Calculated properties

Calculations on monoclinic Al2Mn2La2C (space group C2/m, no. 12) with BLYP (remark: doubtful: it includes the strain energy of another functional's geometry) yield a formation energy per atom of -0.31 eV/atom.
Calculations on Ca2GeSe4 (space group P21/m) with WC (remark: doubtful: it includes the strain energy of another functional's geometry) yield a formation energy per atom of -1.23 eV/atom.